compound	system	functional	remark	result
reaction [In(H2O)6]³⁺ + SO4²⁻ ⇌ [In(SO4)(H2O)5]⁺ + H2O in aqueous solution	ligand, in any protonation state: sulfate	ωB97M-V/SMD//B3LYP-D4 with 12 explicit outer waters	this method missed its lab check; the method's mean absolute error on like measurements is 1.8 log units	log K for binding at 25 °C 6.6; standard-state reaction Gibbs free energy (25 °C) -37.7 kJ mol⁻¹
complex formation equilibrium [Al(H2O)6]³⁺ + C4H5NO4²⁻ ⇄ [Al(C4H5NO4)(H2O)3]⁺ + 3 H2O in aqueous medium	ligand, in any protonation state: L-aspartate	ωB97M-V/C-PCM//B3LYP-D4 with no outer waters	the same calculation in ωB97M-V/SMD missed its lab check	log K for binding at 25 °C 44.8